Q: What does PET-OMat-S (machine-learned potential) give for trigonal Ir<sub>2</sub>TlPb<sub>2</sub> (P-3m1, #164)?
A: The modulus of rigidity (Hill average) is 19.83 GPa, the E<sub>VRH</sub> is 55.64 GPa, the elastic stiffness coefficient c<sub>11</sub> is 120.3 GPa, the elastic stiffness coefficient c<sub>12</sub> is 86.75 GPa, the elastic stiffness coefficient c<sub>13</sub> is 86.32 GPa and the elastic stiffness coefficient c<sub>33</sub> is 104.2 GPa.

Task: estimate the MACE-MPA-0 (machine-learned potential) result for trigonal BaNa<sub>2</sub>S<sub>2</sub> (P-3m1, #164).
Answer: elastic stiffness coefficient c<sub>44</sub> 24.86 GPa, ν (Hill average) 0.241, polycrystalline P-wave velocity 4.720 km/s, v<sub>t</sub> (polycrystal) 2.756 km/s and Debye temperature from elastic constants 300.7 K